DFT results

Calculations on Cd3ZnSSe3 [P3m1] (+0.75% uniaxial strain along [1-100]) with PBE0-1/3 yield a calculated band gap Eg of 2.78 eV.

Calculations on Ge1 Mn3 Sn2 [P6/mmm] (spins alternating (0001) planes) with TPSS yield a DOS within ~0.4 eV of EF of 0.749 states/eV per atom, a maximum site-projected spin moment of 2.334 μ_B and a ΔE vs. FM start of 17.29 meV per Mn atom.

Calculations on Ba1 Ca2 Cd1 [Cmcm] with DFT-PBEsol yield a DOS within ~0.2 eV of EF of 1.174 states/eV per atom, a Voigt–Reuss–Hill shear modulus of 8.53 GPa, a Young's modulus (Voigt–Reuss–Hill average) of 22.30 GPa, a Poisson's ratio (Hill) of 0.307, a speed of sound (longitudinal, polycrystalline) of 2.950 km s⁻¹ and an aggregate shear-wave velocity VS of 1.556 km s⁻¹.

With DFT-r2SCAN, we obtain for Ag1 Bi1 Cu1 F8 [Cm] a shortest F–neighbor distance in the first coordination shell of 1.849 Å and a maximum first-shell bond length around fluorine of 2.288 Å.

With DFT-PBEsol, we obtain for Nb5 Ni1 Pt1 Ti1 [Pmm2] a DOS within ~0.2 eV of EF of 0.816 states/eV per atom.

With DFT-PBEsol, we obtain for B1 Ba1 F5 [Pmn2₁] (+1% biaxial strain in the (001) plane) a total energy per atom referenced to zero strain of 0.384 meV per atom and an average in-plane stress (σxx + σyy)/2 (tensile > 0) of 0.847 GPa.

Calculations on PtSeS [Pm] (Pm order with 50% unlike pairs) with rev-vdW-DF2 yield an E − E(P2/m order, 67% unlike pairs) of 4.499 meV per atom.

Calculations on Pt5 Ta1 [P-62m] with RPA@r2SCAN yield an E_form of -0.52 eV/atom.

With optB86b-vdW, we obtain for Ag1 As2 K4 Rb1 [R-3m] (remark: doubtful: it includes the strain energy of another functional's geometry) an E_form of -0.40 eV/atom.

With MACE-MPA-0+D3(BJ) (machine-learned potential), we obtain for In3Al2AsSb4 [C2] a Debye temperature from elastic constants of 210.8 K.

Calculations on delafossite CuInO2 [R-3m] (+3.38% shear strain between [0001] and [11-20]) with PBEsol+D3 yield a total energy per atom referenced to zero strain of 0.505 meV per atom and a shear stress component of 0.360 GPa.

Calculations on ScBiS3 [R3c] (-1% biaxial strain in the (0001) plane) with DFT-r2SCAN yield a volume of 23.8 Å³/atom.